Simulation summary

* GaN (gallium(III) nitride), (Ca$_{Ga}$–Cd$_{Ga}$) defect complex, in its lowest form at each charge: HSE06 (remark: the spin is unsure; not checked against measurements) acceptor ionization energy (0/−1) 0.43 eV, pressure coefficient of the (0/-1) transition level relative to the valence band maximum -2 meV/GPa, d[E$_C$ − ε(0/-1)]/dP 40 meV/GPa
* YAl3N4 (Cm), Pt on Y's site, an ordered alloy: r2SCAN with HSE06 band edges (remark: spin-orbit coupling matters here, and is left out; less sure for a partly filled d or f shell; the host's gap may be too narrow) ε(+2/+1) − E$_v$ 0.77 eV, E$_c$ − ε(+2/+1) 2.94 eV, ε(+1/0) − E$_v$ 1.56 eV, donor ionization energy (+1/0) 2.15 eV, acceptor ionization energy (0/−1) 2.19 eV, E$_c$ − ε(0/−1) 1.52 eV